| compound | space group | case | theory | remark | result |
|---|---|---|---|---|---|
| Si2CN4 | #41 | Mn_Si | DD-RSH-CAM | a charge may not be stable; the carriers may be the host's own; this method missed its lab check | most positive thermodynamically stable charge state 3 e |
| bare TiN(100) slab | - | one impact of a neutral 50 eV Ar atom, incident along the normal, aimed at a point 0.1 Å from the highest atom, which is N, on a line that passes 0.10 Å from N at the top and 0.10 Å from Ti 2.2 Å below the top, slab at 0 K, at the moment of the greatest force on the projectile | r2SCAN molecular dynamics | one trajectory, not a mean | force experienced by the projectile 34.7 eV/Å; projectile–N nearest-neighbor distance 1.28 Å; projectile depth below the topmost host atom (negative if above) -0.74 Å; E_kin of the projectile 20.45 eV |